DFT results

Task: estimate the r²SCAN result for FePtAgNi5 (P4/mmm).
Answer: volume 12.2 Å³ per atom

Q: What does rVV10 give for rhombohedral ZnCN2 (R-3m) (remark: doubtful)?
A: The mean electron effective mass is 0.63 electron masses.

Q: What does PET-OMAD-S (machine-learned potential) give for Pb3SnSTe3 (R3m) (+1% uniaxial strain along [0001])?
A: The lowest optical phonon at the zone centre (negative if imaginary) is 35.48 cm⁻¹.

Task: estimate the rVV10 result for SiBiS3 (P-31m) (remark: without LO-TO splitting).
Answer: highest zone-center phonon frequency 556 cm⁻¹

Task: estimate the r²SCAN result for tetragonal Cs2Rb2OBr2 (I4/mmm).
Answer: lattice constant a 5.515 Å, lattice constant c 17.98 Å, density 3.720 g/cm³, mean distance to the nearest neighbour 3.011 Å and mean distance from Br to its 9 nearest neighbours 3.790 Å

Q: What does DSH give for rhombohedral Cd2STe (R3m)?
A: The calculated smallest direct gap is 1.190 eV.

Q: What does r2SCAN+D3(BJ)-ATM give for stannite Cu2CdGeSe4 (+1.6% uniaxial strain along [100])?
A: The energy relative to the unstrained cell is 0.791 meV/atom and the uniaxial stress, positive in tension is 0.705 GPa.

Task: estimate the Stillinger-Weber (force field) result for wurtzite ZnS (+6.75% shear strain between [0001] and [11-20]).
Answer: energy relative to the unstrained cell 6.619 meV/atom and shear stress 1.775 GPa

Q: What does GGA-PBEsol give for hexagonal CrGa2 (P6/mmm)?
A: The elastic constant C33 is 200.1 GPa, the elastic constant C44 is 23.27 GPa and the largest spin moment on one atom is 2.823 μB.

Task: estimate the SevenNet-l3i5 (machine-learned potential) result for KNa2CuO2 (I4/mmm).
Answer: volume 17.2 Å³ per atom

Task: estimate the MVS result for orthorhombic LuScS2F2 (Imma) (remark: doubtful).
Answer: hole mass (harmonic mean over directions) 0.522 m_e

Q: What does GGA-PBEsol give for dolomite-type BaB2SnO6?
A: The volume is 12.8 Å³ per atom.

Q: What does GGA-PBEsol give for tetragonal Li2CaOTe (P4/mmm)?
A: The elastic constant C13 is 23.95 GPa, the elastic constant C33 is 142.5 GPa, the elastic constant C44 is 39.84 GPa, the Poisson's ratio (Hill average) is 0.215, the longitudinal speed of sound in a polycrystal is 5.331 km/s and the transverse speed of sound in a polycrystal is 3.212 km/s.

Q: What does TPSS give for tetragonal Mg2PdNi (P4/mmm)?
A: The density of states within about 0.2 eV of the Fermi level is 0.359 states/eV per atom.

Task: estimate the HSE06+BSE result for TiO2(B) (C2/m) (+0.5% uniaxial strain along [001]).
Answer: binding energy of the lowest direct exciton 0.532 eV, energy of the lowest bright exciton 4.033 eV and refractive index at 589 nm with excitons 2.453
In the lab, unstrained TiO2 (phase not stated) shows a refractive index of 2.9 (at 488 nm, 298 K). In the lab, unstrained TiO2 (rutile, P42/mnm) shows an exciton binding energy of 4 meV (1.6 K, approximate, 1s exciton peak below main edge, wavelength-modulated optical absorption).

Q: What does r²SCAN give for tetragonal Sc2TiMgN (P4/mmm)?
A: The volume is 17.0 Å³ per atom.

Task: estimate the HSE result for SrRuO3 (I4/mcm) (+1% biaxial strain in the (110) plane).
Answer: calculated band gap 0.00 eV
As measured, unstrained SrRuO3 (Pnma) has a band gap of 0 eV (a metal, no gap).

Q: What does r²SCAN give for monoclinic Nb6AlIn2C3 (Cm)?
A: The formation energy is -0.56 eV per atom.

Q: What does HSE give for NbRuAl2 (P4/mmm)?
A: The formation energy is -0.66 eV per atom.

Task: estimate the r²SCAN result for monoclinic Y3LuCo4 (Cm).
Answer: density 7.146 g/cm³, mean distance to the nearest neighbour 2.517 Å, lattice constant a 8.187 Å, lattice constant b 7.682 Å, lattice constant c 5.407 Å and β of the conventional cell 112.2 °

Task: estimate the r²SCAN result for hexagonal BaCaCO3F2 (P63/mmc).
Answer: static dielectric constant 15.9

Task: estimate the HSE result for tetragonal TiNiCu (I4mm).
Answer: volume 12.7 Å³ per atom

Q: What does MACE-MPA-0 (machine-learned potential) give for tetragonal Ti3Cu4 (I4/mmm) (-0.5% uniaxial strain along [001])?
A: The lowest optical phonon at the zone centre (negative if imaginary) is 107.6 cm⁻¹.

Q: What does vdW-DF-cx give for rhombohedral FrKI2 (R-3m) (+1.5% biaxial strain in the (0001) plane)?
A: The energy relative to the unstrained cell is 0.749 meV/atom and the mean in-plane stress, positive in tension is 0.156 GPa.

Q: What does rSCAN give for trigonal LiScSTe (P3m1)?
A: The calculated band gap is 1.24 eV.

Task: estimate the rev-vdW-DF2 result for trigonal Mg2SnTe3 (P-3m1).
Answer: volume 29.5 Å³ per atom

Q: What does DD-r2SCANH give for triclinic Al7P4SbAs2 (P1)?
A: The calculated band gap is 2.29 eV.

Q: What does GGA-PBEsol give for orthorhombic Cd2Mg2STe3 (Amm2) (remark: doubtful)?
A: The mean electronic relative permittivity is 6.696 and the long-wavelength refractive index (mean over directions) is 2.588.

Task: estimate the r2SCAN+D3(BJ) result for monoclinic F (C2/m) (at 1.5 GPa) (remark: without LO-TO splitting).
Answer: highest zone-center phonon frequency 1033 cm⁻¹

Task: estimate the DFT-LDA result for trigonal Cd2Hg2Se3Te (P3m1).
Answer: volume 28.8 Å³ per atom

Q: What does mBEEF give for tetragonal Rb2CdO2 (I4/mmm)?
A: The formation energy is -1.26 eV per atom.

Task: estimate the rev-vdW-DF2 result for cubic HgTe (F-43m) (+2% uniaxial strain along [111], other dimensions held).
Answer: energy relative to the unstrained cell 2.596 meV/atom and uniaxial stress, positive in tension 1.113 GPa